DFT results

Zn4In2AsPN8 (Pm) | PET-OMat-S (machine-learned potential) | energy of formation -0.2 eV per atom
BaSr2Cu4 (Immm) | hybrid DFT (HSE06) | density of states within about 0.2 eV of the Fermi level 0.426 states/eV per atom